Simulation summary

r2SCAN meta-GGA gives the Tl_Sn defect in Sn₂TiO₄ (tin titanium oxide) (#135) (substitution level 1/8) a unit-cell parameter c of 5.945 Å, an average nearest-neighbor distance at the 3-coordinate dopant site of 2.480 Å and a change in cell volume per atom of -1.322 %.
r2SCAN+SOC gives the neutral Vac_Cu defect (13-fold site) in Au-Cu compound Au₄Cu₃ (#139) (supercell of 35 atoms, under copper-rich conditions) (remark: doubtful: it includes the strain energy of another functional's geometry) a ΔEf of 0.63 eV.
r2SCAN+D3(BJ) predicts that In2Ga2SSe3 (Pm) has a calculated widest gap in the density of states around EF of 1.125 eV and a calculated E_LUMO − E_HOMO of 1.125 eV.
HSE06 hybrid DFT gives Li₃AcP₂ (lithium actinium phosphide) (#164) a bulk modulus B of 57 GPa.
r2SCAN meta-GGA predicts that the Pb_Mo defect in Zn₂Mo₃O₈ (zinc molybdenum oxide) (#186) (substitution level 1/6) (remark: doubtful: this method may have relaxed the cell to another structure than the given one) has a cell parameter a of 6.101 Å, a unit-cell parameter c of 9.814 Å and an average nearest-neighbor distance at the 6-coordinate dopant site of 2.252 Å.
r2SCAN0+SOC predicts that GaIn₄P₃Sb₂ (#22) has a calculated widest gap in the density of states around EF of 1.283 eV and a calculated E_LUMO − E_HOMO of 1.283 eV.
optPBE-vdW predicts that a (1 1 0)-oriented surface of Sc-Ag-Zn-Al compound ScAgZnAl (#216) (4.5 Å thick layer) has a DOS within ~0.2 eV of EF of 0.999 states/eV per atom.
r2SCAN meta-GGA gives AuAgCaGeS₄ (#5) a direction-averaged hole mass mh (harmonic mean) of 0.498 m_0.
r2SCAN meta-GGA predicts that a (100) film of Mg2Ru2Sn (about 10 Å thick (on the ordered crystal's own axes), with Zn for the outermost Mg) (remark: doubtful: the cells may be in different spin or electronic states, so their differences needn't come from the stated change) has a work function Φ of 4.34 eV.
rev-vdW-DF2 gives TaMoN (P4/nmm) a DOS within ~0.4 eV of EF of 0.286 states/eV per atom.
r2SCAN meta-GGA predicts that the (110) surface of MoPt2SiGe2 (Pmc21) (9.9 Å film) has a DOS within ~0.2 eV of EF of 0.401 states/eV per atom.
TPSS predicts that a (1 0 0)-oriented surface of KMnCl₃ (potassium manganese chloride) (#127) (10.3 Å thick layer) (remark: not the ground state) has a VBM depth below vacuum of 5.49 eV.
PET-OMat-S (machine-learned potential) gives a (1 1 0)-oriented surface of Pd-Au-Al compound Pd₂Au₆Al (#12) (5.8 Å thick layer) a specific surface energy of 0.94 J/m².
vdW-DF2 gives Ti3Co2Ni (C2/c) (remark: doubtful: it includes the strain energy of another functional's geometry) an alloy formation enthalpy from the Immm parent compounds TiCo and TiNi of -0.407 meV per atom.
r2SCAN meta-GGA predicts that a (112̄0)-oriented surface of Sr-Ca-Cu compound SrCa₃Cu₄ (#156) (6.2 Å thick layer) has a nearest-neighbor distance averaged over all atoms of 2.690 Å, a film thickness (nucleus to nucleus) of 4.341 Å and a separation of the closest pair of atoms of 2.366 Å.
r2SCAN meta-GGA gives the Fe_Ru defect in Ru-Co-Cu compound Ru₂Co₃Cu₅ (#187) (Fe doping level: 25%) a DOS within ~0.4 eV of EF of 0.661 states/eV per atom, a spin polarization near EF of -19.06 %, a net μ_spin per cell of 13.07 Bohr magnetons and a maximum spin magnetic moment on a single atom of 2.947 Bohr magnetons.